compound  case  functional  remark  log10(r_net / s⁻¹) per site at 150 °C, competing reactions neglected  log10(r_net / s⁻¹) per site at 250 °C, competing reactions neglected  log10(r_net / s⁻¹) per site at 350 °C, competing reactions neglected
a-HfO2 slab with 6.7 surface OH per nm²  reaction O-H* + Hf(NO3)4 → O-Hf(NO3)3* + HNO3 at a full inhibitor layer of butanethiol (bound by BuSH + OH* → C4H9S* + H2O; 3.3 per nm²), less one molecule per cell,, 1.19 nm² cell, gas at 10 Pa  transition-state theory on HSE06-D3(BJ)//r2SCAN+rVV10  not checked against measurements; a higher saddle may lie on the way; an unconfirmed saddle; one patch of a glass that a learned potential made; with estimated vibrations  4.1  4.0  4.0